| Crystal | Symmetry | Case | Method | Remark | Result |
|---|---|---|---|---|---|
| hydroxylated low-quartz SiO₂(0001) with 9.7 geminal Si-OH per nm² | - | etch step (*O)2SiF2 + HF(g) → (*O)SiF3 + *OH (HF breaking the Si-O back bond, with a neighbouring group of the surface as the proton's relay), 1.44 nm² cell | ωB97M-V//r2SCAN+rVV10 with a CCSD(T) cluster correction | r2SCAN+rVV10 missed its lab check on barriers; a higher saddle may lie on the way; the saddle covers only a later part of the step; the saddle covers only part of the step | backward reaction barrier 0.71 eV |
| reduced-density amorphous InGaZnO₄ (ρ = 5.53 g cm⁻³) | - | Zn atom (bonded to 3 O; to 4 O without the defect; 2.13 Å from the defect) at an O vacancy (charge +2; the missing O was bonded to 2 Ga and 3 Zn; nearest metals Zn at 2.1 Å, Ga at 2.2 Å, Zn at 2.4 Å, Zn at 2.4 Å and Ga at 2.8 Å) | LAK on r2SCAN geometries | such values missed their lab check; a learned potential made the glass; includes a lasting rearrangement of the glass | QCC C_Q for Zn-67 49.0 MHz |
| bare Si(100), with buckled dimers (p(2×2)) | - | band of the antisymmetric C-H stretch of CH3 bonded to C (mixed with the antisymmetric C-H stretch of CH3 bonded to N; 8 modes per cell) at the reacting site after the step Hf(NEtMe)4 → Hf(NEtMe)3* + NEtMe*, 1.2 nm² cell | rev-vdW-DF2 | the product may have lower forms | average bond length for the stretching mode 1.102 Å |
| free-standing brookite TiO₂(111) slab with 5 cation layers | - | indexed on a 9.2 × 5.4 × 5.1 Å cell, bare | r2SCAN+rVV10 | not checked against measurements; the k-mesh can miss a band edge | E_vac − E_CBM(bulk) averaged over both faces 4.89 eV |
| SiH2(NEt2)2 adsorbed on bare Ru(0001) | - | coverage 0.63 per nm², intact | rev-vdW-DF2 | at best metastable, as a reacted form is lower in r2SCAN+rVV10 | shortest interfacial H-Ru bond, adsorbate H to substrate Ru 2.00 Å |
| [Fe(CH₄N₂S)(H₂O)₅]³⁺(aq) | - | octahedral, sextet, ligand bound by 1 S; ligand, in any protonation state: thiourea | ωB97M-V/SMD//B3LYP-D4 with no outer waters | - | IAO partial charge of Fe 1.86 e; intrinsic atomic orbital charge on the thiourea ligand 0.43 e; average net charge per water ligand from IAO population analysis 0.14 e; highest IAO charge on any H atom 0.456 e; net spin population (α − β) on Fe 4.29 |
| SnCl₄/a-HfO₂ with 6.7 surface OH groups per nm² | - | coverage 0.84 per nm², intact | RPBE-D3//r2SCAN+rVV10 | not checked against measurements; one small patch, and a learned potential made the glass | Ead (negative values indicate attraction to the surface) -1.56 eV |
| distorted, bare (100) slab of cubic TaN | - | C atom (bonded to 2 C and O, and to Ta of the surface) of intact adsorbed acetylacetone (enol), coverage 0.65 per nm² | PBEsol ΔSCF on r2SCAN+rVV10 geometries | not checked against measurements; the thin slab distorts; the surface is metastable, as it has a lower form; the slab is probably too thin, so it may be 0.4 eV off; at best metastable, as a reacted form is lower | core-level C 1s binding-energy shift (relative to C bonded to O and 2 C in gaseous Hacac, 1.31, 1.38 and 1.49 Å from its heavy neighbours, after adding the adsorbate-free surface's work function) -3.56 eV |
| splitting of an adsorbed O₂ molecule into 2 O adatoms on W(110) | - | - | RPBE//rev-vdW-DF2 | not checked against measurements | reaction energy at infinite separation of the adsorbed species -6.43 eV |
| clean Cu(111) | - | C atom (in C5H5; bonded to H and 2 C) of the adsorbed product of the step RuCp2 → Ru(C5H5)* + C5H5*, coverage 1.14 per nm² | PBEsol ΔSCF on r2SCAN+rVV10 geometries | not checked against measurements; the product may have lower forms | chemical shift of the carbon 1s binding energy relative to C with one H, 2 C and one Ru as neighbours in ruthenocene vapour, with the surface's pre-adsorption work function added -1.01 eV |
| carborundum | P6₃mc | Sc_Si at the (4,4) quadruple Shockley stacking fault (4SSF) on (0001), 4H polytype, Zhdanov numbers counted towards the Si face, charge -1, relative to its cubic site in the bulk on the polar fault's lower-energy side | HSE06 on r2SCAN geometries (VASP) | not checked against measurements; uncertain by about 0.01 eV from the potential step across the fault | segregation energy E_seg (negative if favourable) in locally hexagonal stacking, 0.9 Å from the fault centre on the anion-face side 0.370 eV; E_site at d = 1.6 Å from the fault center (cation-face side, cubic layer) 0.149 eV |
| HNEtMe adsorbed on bare Ir(111) | - | coverage 0.98 per nm², intact | rev-vdW-DF2 | - | shortest interfacial N-Ir bond, adsorbate N to substrate Ir 2.21 Å |
| hydroxylated monoclinic ZrO2(-111), with 4.5 bridging OH per nm² | - | bis(ethylcyclopentadienyl)ruthenium adsorbed on a full inhibitor layer of acetic acid (bound by AcOH + OH* → C2H3O2* + H2O; 4.5 per nm²), 1.33 nm² cell | transition-state theory on rev-vdW-DF2//r2SCAN+rVV10 | not checked against measurements; with estimated vibrations | Ea(molecular desorption, 250 °C) in the Arrhenius rate law 0.70 eV; log10(k_des/s⁻¹) for molecular desorption at 150 °C 9.9; log10(k_des/s⁻¹) for molecular desorption at 250 °C 11.5; log10(k_des/s⁻¹) for molecular desorption at 350 °C 12.6 |
| transition state of the gas-phase ligand exchange Ru(Me-amd)2(CO)2 + BH3 → RuH(Me-amd)(CO)2 + BH2N(C(CH3)(NCH3))(CH3) | - | singlet path, step 1 of 2; Me-amd: N,N'-dimethylacetamidinate | ωB97X-D3(BJ) | - | interatomic distance R(Ru-N) for the bond cleaved during the reaction 2.08 Å; Ru-N Mayer bond order (bond broken by the reaction) 0.66; interatomic distance R(B-H) for the bond cleaved during the reaction 1.23 Å; B-H Mayer bond order (bond broken by the reaction) 0.92; Ru-H bond distance (bond that forms during the reaction) 2.55 Å; Ru–H Mayer BO (bond made in the reaction) 0.04 |
| a-Si₃N₄ with 4.3 NH₂/nm² and 4.3 NH/nm² | - | MoCl5 adsorbed on a full inhibitor layer of 1,2-ethanedithiol (bound by ethanedithiol + NH2* → C2H5S2* + NH3; 3.4 per nm²), 1.16 nm² cell, gas at 10 Pa | transition-state theory on optB88-vdW//r2SCAN+rVV10 | not checked against measurements; one patch of a glass that a learned potential made; the reference layer relaxed to a lower form; the slab has a lower form; with estimated vibrations | log10 θeq of the intact molecule at 400 °C, neglecting reactions -5.2 |
| Ge(111), H-capped at every top Ge atom, with I in place of 2.4 H per nm² | - | reaction H(surface) + HI(g) → I(surface) + H2(g), 1.25 nm² cell | RPBE//r2SCAN+rVV10 | r2SCAN+rVV10 missed its lab check on metals | mean differential reaction energy over the range from zero to this coverage -0.78 eV; average reaction energy from 0.8 per nm² to this coverage -0.77 eV |
| zinc-blende GaAs | F-43m | interstitial C, charge 0, spin 1, about Cs symmetry, nucleus: C with 1 As at 1.84 Å and 2 Ga at 1.97 Å, part of the defect and with the most spin | r2SCAN on HSE06 geometries | in a test radical the isotropic part was over 25% off the all-electron value | isotropic HFCC for ¹³C 81.8 MHz; axial component b of the carbon-13 hyperfine tensor (A∥ = a + 2b) 30.0 MHz |
| gas-phase reaction WCl5 + Si(OH)(OSiH3)3 → W(OSi(OSiH3)3)Cl4 + HCl | - | second reactant: a molecular model of a lone silanol; surface modeled: silica | ωB97M-V//ωB97X-D3(BJ) | not checked against measurements; strong spin-orbit coupling is left out | enthalpy of activation at 298 K (doublet pathway, from separated reactants) -20.1 kJ mol⁻¹ |
| clean Mo(110) | - | surface Mo atom (bonded to 10 Mo, and to Cl of the adsorbate; 0.1 Å above the adsorbate-free surface's top heavy atom; one of 8 alike) beside the adsorbed product of the step TiCl2* → TiCl* + Cl* (earlier: TiCl4 dissociates at its bond to Cl, then the fragment gives Cl to the face), coverage 0.89 per nm² | RPBE ΔSCF on r2SCAN+rVV10 geometries | its lab check passed, but had no case like this; the product may have lower forms | Fermi-referenced Mo 3d5/2 XPS binding energy calibrated to a single measured peak 227.76 eV; ΔBE(Mo 3d5/2) vs. the substrate peak -0.14 eV |
| gaseous TeO(OH)⁺ | - | cation of: hydroxooxotellurium | ωB97M-V//ωB97X-D3(BJ) | - | spin multiplicity of the ground state 1 |